Calculated properties

* AgCu₂Lu₃O₆ [C2/m, No. 12]: r2SCAN+rVV10 energy of mixing from LuCuO2 and LuAgO2 in the R-3m structure 15.16 meV/atom